First-principles data

diamond (carbon), H–S defect pair (H$_{\mathrm{i}}$–S$_{\mathrm{C}}$), charge state 0, Cs symmetry / r2SCAN / H–S bond length at the defect: 1.276 Å / total spin magnetic moment: 1 μB